Calculated properties

Crystal, Symmetry, Case, Theory, Remark, Result
adsorbate-free CoSi2(111) cut to expose an intact Si-Co-Si sandwich layer, -, "O atom (in C2CoNO3; bonded to C; one of 2 alike) of reacted Co(CO)3(NO) (split into C2CoNO3 (on Co and Si) and CO (on Co)), surface coverage 0.91 nm⁻²", PBEsol ΔSCF on r2SCAN+rVV10 geometries, "its lab check passed, but had no case like this; other products may be lower", binding energy Eb of the oxygen 1s level with respect to the Fermi energy after calibration to one experimental line 532.71 eV
AlF* on Mo(111), -, -, detailed balance with unit sticking on r2SCAN+rVV10//rev-vdW-DF2, the same calculation in rev-vdW-DF2 missed its lab check on binding energies, log10 k_des (s⁻¹) at 200 °C -22.8; log10 k_des (s⁻¹) at 300 °C -16.0; log10 k_des (s⁻¹) at 400 °C -11.3
gas-phase reaction Nb(iBu)Cl4 → NbCl4 + iBu, -, -, CCSD(T)//PBE0-D3(BJ), not checked against measurements, reaction enthalpy for bond cleavage at 298 K 167.9 kJ/mol
silicon impurity at the CSL Σ5 (310)[001] symmetric tilt boundary in fcc copper, -, A = 0.81 nm² per solute, GGA-PBEsol, only its sign in r2SCAN was checked against measurements, "free-surface minus interface segregation energy per solute atom (Rice-Wang, negative = embrittling), with the most stable site on either fracture surface -0.05 eV"
amorphous indium gallium zinc oxide with an atomic ratio of In:Ga:Zn = 1:1:2, -, "In atom (bonded to 6 O; 2.61 Å from the defect) at interstitial H (charge +1; as a hydroxyl; nearest metals Zn at 2.6 Å, In at 2.6 Å, In at 2.8 Å, Zn at 2.8 Å and Ga at 3.0 Å)", HSE06 on r2SCAN geometries, "such values missed their lab check, which had only other elements; a learned potential made the glass", ¹¹⁵In quadrupolar coupling constant C_Q 134 MHz
α-cristobalite SiO2(101) with 4.9 single silanols per nm², -, "O atom (in AlCl3HHfO2; bonded to Al and Hf) of the adsorbed product of the step Al-O-H* + HfCl4 → Al-O-HfCl3* + HCl (earlier: AlMe3 monomer binds at O-H and loses Me as CH4, then H2O replaces the grafted group's Me with OH, releasing CH4 (twice)), coverage 0.61 per nm²", r2SCAN ΔSCF on r2SCAN+rVV10 geometries, "its lab check passed, but had no case like this; the product may have lower forms", "O 1s core-level binding energy (CLBE, from the surface's pre-adsorption vacuum level, aligned to one measured peak) 536.57 eV; O 1s chemical shift referenced to the substrate's own O 1s line -1.40 eV; initial-state contribution to the O 1s core-level shift relative to the substrate peak -0.66 eV; final-state (screening) contribution to the O 1s binding energy shift from the substrate line -0.74 eV"
Al2O3, -, "O PKA, corundum, PKA CN = 4 (Al), N = 190 atoms, T = 0 K, impulse ~3° off [10-10] and 39° off a PKA→ligand vector, impact parameter b = 0.2 Å for the O atom 2.9 Å ahead, one MD run with E_PKA = 56.3 eV", r2SCAN molecular dynamics, -, displacement of the primary knock-on atom from its lattice site at 28.26 fs 3.95 angstrom; displacement of the primary knock-on atom from its lattice site at 42.84 fs 4.33 angstrom; displacement of the primary knock-on atom from its lattice site at 61.87 fs 4.34 angstrom; displacement of the primary knock-on atom from its lattice site at 93.29 fs 4.34 angstrom; displacement of the primary knock-on atom from its lattice site at 139.65 fs 4.57 angstrom; displacement of the primary knock-on atom from its lattice site at 209.91 fs 4.41 angstrom
the reactant complex of the gas-phase reaction Mo(cyclo[CH2CHCHCHCHCHCH])(CO)2 + SiF(OH)(OSiH3)2 → MoH(cyclo[CH2CHCHCHCHCHCH])(OSiF(OSiH3)2)(CO)2, -, singlet; second reactant: a molecular model of a silanol beside a fluoride; surface modeled: silica, PBE0-D3(BJ)//ωB97X-D3(BJ), not checked against measurements, ΔH_298 with respect to the isolated reactants -89.4 kJ/mol
alpha-quartz GeO2, P3_121, "oxygen divacancy (V_O–V_O), charge +1, spin 1/2, about C1 symmetry, nucleus: Ge with 4 O at 1.70 to 1.92 Å, part of the defect, 4.74 Å from the atom with the most spin", PBEsol on HSE06 geometries, this charge is never the stable one, germanium-73 quadrupole coupling constant (QCC) -57.9 MHz; local spin population from Voronoi analysis 0.001 electrons
Cl at an interstitial site in amorphous InGaZnO4 formed by cooling at 270 K/ps, -, "EF = E_CBM, with respect to ½Cl2, site geometry at charge -1: chloride ion, d(Cl–Zn) = 2.36 Å, d(Cl–In) = 2.70 Å", HISS, a learned potential made the glass; not checked against measurements; one site in one model; includes a lasting rearrangement of the glass, ΔEf (charge -1) -1.28 eV
Ti(cyclo[CCHCHCHCH])Cl3 adsorbed on Si-terminated C54-TiSi2(111), -, -, rev-vdW-DF2, -, total net Bader charge summed over the adsorbate atoms -0.95 e; adsorption-induced work function shift Δφ for a surface area of 1.36 nm² per adsorbate -0.08 eV; harmonic ν_max of the adsorbate 3150 1/cm
Ca-Ti co-doped wurtzite AlN with 16.7% Ca and 16.7% Ti on the cation sites, -, "(0001) film, biaxial strain ε = 0%, one quasi-random cation arrangement in an Al32Ca8Ti8N48 cell", r2SCAN+rVV10, -, mass density ρ 3.323 g cm⁻³; effective polar phonon frequency for E ⊥ c 579 1/cm; effective frequency of polar phonons polarized along c 497 1/cm
AlN, -, "Al-site Hg (Hg_Al), global-minimum configuration found for each charge state", DD-r2SCAN, not checked against measurements, "relaxation volume in charge state +1 with the Fermi level at the valence band maximum 11.4 Å3; V_rel (q = +1, EF = CBM) 18.4 Å3; sensitivity of the defect formation energy to biaxial tensile strain in the (001) plane, charge state +1, electron chemical potential at the VBM -146 meV/%; lowest slope of formation energy vs. tensile strain among defect orientations, uniaxial stress along [100], charge +1, Fermi level at the valence band maximum -103 meV/%; upper limit over orientations of the formation energy vs. tensile strain slope, uniaxial stress along [100], charge +1, Fermi energy at the valence band edge -26 meV/%"
wurtzite GaN, P63mc, "N on Ga's site, charge -1, spin 1/2, about Cs symmetry, nucleus: Ga with 4 N at 1.86 to 1.97 Å, 3.45 Å from the atom with the most spin", DD-PBE0 on HSE06 geometries, the isotropic part lacks core polarization, "Fermi contact term for ⁶⁹Ga -9.22 MHz; b(⁶⁹Ga) (axial hf term, A∥ = a + 2b) 0.50 MHz"
ZnO, -, "zinc–oxygen divacancy (V_Zn–V_O), charge +2, spin 1, about Cs symmetry, nucleus: Zn with 4 O at 1.90 to 2.00 Å, 4.69 Å from the atom with the most spin", PBEsol on HSE06 geometries, the isotropic part lacks core polarization, isotropic part of the zinc-67 hyperfine coupling -3.17 MHz; axial hyperfine parameter b(⁶⁷Zn) (where A∥ = a + 2b) 0.82 MHz
gas-phase reaction MoOF4 → MoOF3 + F, -, -, PBE0-D3(BJ), -, Mo-F bond length to the leaving ligand in the reactant 1.833 angstrom; total Wiberg-Mayer bond order to the dissociating ligand 0.76; relaxed stretching force constant of the bond being broken 451 N/m; Bader charge of the leaving ligand in the reactant -0.59 e; De (frozen fragment geometries) 498 kJ/mol
rock-salt MgO with 1 Be for Mg in 16 formula units, -, "(111) film at -1% biaxial strain, space group Cm, pseudocubic axes a ≤ b ≤ c", DFT-LDA, the same calculation in r2SCAN+rVV10 missed its lab check; r2SCAN+rVV10 missed a lab check of how strain shifts anatase's soft mode, a-axis soft-mode frequency 402 1/cm; soft-mode frequency ωs in the b direction 402 1/cm; c-axis soft-mode frequency 376 1/cm; fraction of the a-axis ionic permittivity due to the soft mode 0.13; soft-mode fraction of the ionic dielectric constant along b 0.13; fractional soft-mode contribution to ε_ion along c 0.12
full-Heusler ScPt2Sn, -, r²SCAN geometry, GGA-PBEsol, the lattice has imaginary phonons at 295 K in one or more functionals, ballistic conductance per unit area across the (001) plane 0.710 ×10¹⁵ S/m²; ballistic conductance per unit area across the (110) plane 0.741 ×10¹⁵ S/m²; ballistic conductance per unit area across the (111) plane 0.764 ×10¹⁵ S/m²
antipolar Pbca-ZrO2 with 3.12% of the host cations replaced by yttrium and 3.12% by niobium, -, "zero pressure, one Zr30YNbO64 SQS", DFT-LDA, not checked against measurements, shortest pseudocubic lattice parameter 4.990 angstrom; intermediate pseudocubic lattice parameter 5.034 angstrom; largest pseudocubic lattice parameter 5.212 angstrom
amorphous oxide of Ga and Zn in the atomic ratio 1:2, -, "O atom (bonded to 4 Zn; 3.16 Å from the defect) at an O vacancy holding one H (charge +1; as H on metal; the missing O was bonded to 1 Ga and 3 Zn; nearest metals Ga at 1.8 Å, Zn at 1.9 Å, Zn at 2.4 Å, Zn at 3.0 Å and Zn at 3.2 Å)", r²SCAN, "not checked against measurements; a learned potential made the glass; without the cell's charged background, about 0.2 eV higher per unit of positive charge; with the core hole its sign may differ", initial-state O 1s core-level binding energy shift relative to the O average in the defect-free film -0.17 eV; initial-state chemical shift of the O 1s XPS binding energy from the same atom's defect-free value 0.00 eV
gas-phase dissociative ionization e⁻ + PbMe2 → PbMe⁺ + CH3 + 2 e⁻, -, -, r2SCAN-D4//ωB97X-D3(BJ), not checked against measurements, thermochemical threshold Eth(0 K) 8.54 eV
gas-phase dissociation AlH(SMe)⁻ → Al(SMe)⁻ + H, -, -, ωB97M-V//ωB97X-D3(BJ), not checked against measurements, dissociation energy at 0 K 3.03 eV
monoclinic (P21/c) HfO2 with La on 6.25% and Gd on 6.25% of cation sites and compensating vacancies on 3.12% of O sites, -, "zero pressure, one Hf28La2Gd2O62 SQS", GGA-PBEsol, -, "mean strain-clamped static permittivity, electronic plus ionic 19.6; lowest principal low-frequency permittivity at constant strain, electronic plus ionic 16.7; middle eigenvalue of the static dielectric tensor at fixed strain 20.4; highest principal static relative permittivity at constant strain 21.6"
zinc-blende SiGe, F-43m, "silicon–germanium divacancy (V_Si–V_Ge), ordered phase of the alloy, minimum-energy defect configuration at each q", HSE, the spin is unsure; it may have changed its form; a charge isn't stable at this strain; not checked against measurements, "defect level (-2/-3) above Ev with -2% biaxial strain in the (001) plane, in the energetically preferred orientation 0.592 eV"